Calculated properties

W<sub>2</sub>VMo<sub>3</sub>Cr<sub>2</sub> (I4mm) by MACE-MPA-0 (machine-learned potential) -> bulk modulus 327 GPa
Ni7Zn (Fm-3m) by DFT (PBEsol) (remark: without LO-TO splitting) -> highest zone-center phonon frequency 314 cm-1
Sn<sub>2</sub>GeSe<sub>6</sub> (R-3) by rVV10 -> shear modulus (Hill average) 15.01 GPa, Young's modulus (Hill average) 39.44 GPa, elastic constant C11 93.14 GPa, elastic constant C12 31.26 GPa, elastic constant C13 23.13 GPa, elastic constant C33 30.44 GPa
Ga<sub>2</sub>TeSe (P4mm) by MACE-MPA-0 (machine-learned potential) -> shear modulus (Hill average) 18.79 GPa, Young's modulus (Hill average) 48.54 GPa, elastic constant C11 99.85 GPa, elastic constant C12 47.84 GPa, elastic constant C13 19.84 GPa, elastic constant C33 35.39 GPa
V<sub>3</sub>Cr<sub>2</sub>W<sub>7</sub> (Immm), biaxially strained by +3.6% in the (100) plane, cell otherwise fixed by DFT (PBEsol) (remark: without LO-TO splitting) -> highest zone-center phonon frequency 282 cm-1
PbSi<sub>3</sub>C<sub>3</sub>Sn (Pm), +2% biaxial strain parallel to (001) by DFT (r2SCAN) -> lowest optical phonon at the zone centre (negative if imaginary) 71.59 cm⁻¹
MnPd<sub>2</sub>Pb (Fm-3m), -1.2% biaxial strain parallel to (001) by hybrid DFT (HSE06) -> density of states within about 0.2 eV of the Fermi level 0.336 states/eV per atom, spin polarisation near the Fermi level -3.28 %, largest spin moment on one atom 4.557 μB, energy relative to the unstrained cell 1.422 meV/atom, mean in-plane stress, positive in tension -1.120 GPa
Hg<sub>3</sub>ZnSeTe<sub>3</sub> (Pmm2), +0.8% biaxial strain parallel to (001) by DFT (PBEsol) (remark: without LO-TO splitting) -> highest zone-center phonon frequency 179 cm-1
Rb<sub>2</sub>ThPbSeS<sub>3</sub> (Pm) by r2SCAN+SOC (remark: doubtful) -> hole mass (harmonic mean over directions) 0.634 m_e
PbZrP<sub>2</sub>O<sub>8</sub> (P-3m1) by DFT-LDA -> theoretical band gap 4.04 eV
GaAlB<sub>2</sub>N<sub>4</sub> (Amm2), biaxially strained by -2.25% in the (001) plane, cell otherwise fixed by PET-OMat-S (machine-learned potential) -> lowest optical phonon at the zone centre (negative if imaginary) 187.2 cm⁻¹
SnGe<sub>3</sub>C<sub>2</sub> (P3m1), at 2.5 gigapascals by r2SCAN-L -> density of states within about 0.2 eV of the Fermi level 0.119 states/eV per atom
Ca<sub>4</sub>CdAs (P4/mmm) by PET-OMat-S (machine-learned potential) -> elastic constant C44 10.03 GPa, Poisson's ratio (Hill average) 0.323
Sc<sub>3</sub>In<sub>3</sub>BN<sub>7</sub> (R3m) by DFT (PBEsol) -> formation energy -0.54 eV/atom
Ba<sub>3</sub>CoO<sub>6</sub> (C2/m), lattice fixed to that of Ba<sub>3</sub>IrO<sub>6</sub> by DFT (r2SCAN) -> mean distance to the nearest neighbour 2.097 Å, mean distance from the Co site to its 6 nearest neighbours 1.863 Å
Sn<sub>2</sub>Si<sub>3</sub>Se<sub>6</sub> (C2) by DFT (r2SCAN) -> mean distance from the Si site to its 6 nearest neighbours 2.733 Å
Ti2W (Cmcm) by DFT (PBEsol) -> volume 16.0 Å³/atom
In3Al2As4Sb (R3m) by hybrid DFT (HSE06) -> formation energy -0.37 eV/atom
InGaPSb (R3m) by HISS -> volume 26.8 Å³/atom
LaAuZn3 (I4mm) by DFT (r2SCAN) (remark: doubtful: two programs disagree under PBEsol) -> lattice constant c 11.06 Å
LaAuS<sub>2</sub> (C2/m) by DFT (r2SCAN) -> mean electron effective mass 0.45 m_e
Zr<sub>2</sub>TaRh (P4/mmm) by PET-OMat-S (machine-learned potential) -> formation energy -0.37 eV/atom
Pb3Sn2Se5 (R-3m) by hybrid DFT (HSE06) -> theoretical smallest direct gap 0.283 eV
Nb<sub>2</sub>W<sub>3</sub>Mo<sub>4</sub> (P-3m1), biaxially strained by +1% in the (0001) plane, cell otherwise fixed by DFT (r2SCAN) -> lowest optical phonon at the zone centre (negative if imaginary) 116.9 cm⁻¹
Ta2Si3C5 (P3m1), -2.25% uniaxial strain along [0001] by DFT (r2SCAN) -> density of states within about 0.2 eV of the Fermi level 0.262 states/eV per atom, energy relative to the unstrained cell 6.738 meV/atom, uniaxial stress, positive in tension -8.124 GPa
SrScAgTe<sub>3</sub> (Cmcm) by DFT (PBEsol) -> volume 27.9 Å³/atom
WAu<sub>5</sub> (Cmmm) by DFT-LDA -> volume 16.4 Å³/atom
V<sub>4</sub>As<sub>2</sub>CN (P-3m1) by DFT-LDA -> density of states within about 0.2 eV of the Fermi level 0.694 states/eV per atom
NiAl<sub>2</sub> (P-3m1) by DFT (PBEsol) -> phonon-limited resistivity at 300 K 7.1 μΩ cm
LaGe<sub>2</sub>NbO<sub>8</sub> (I-4m2) by DFT (PBEsol) -> long-wavelength refractive index (mean over directions) 2.221, birefringence (extraordinary less ordinary index) 0.129
GaB<sub>4</sub>N<sub>3</sub>P<sub>2</sub> (Imm2) by DFT (PBEsol) -> density 3.894 g/cm³, mean distance to the nearest neighbour 1.711 Å, lattice constant a 2.982 Å, lattice constant b 14.77 Å, lattice constant c 4.200 Å, mean distance from the Ga site to its 2 nearest neighbours 1.878 Å
PtSeS (P3m1) by r2SCAN+D3(BJ) -> volume 19.7 Å³/atom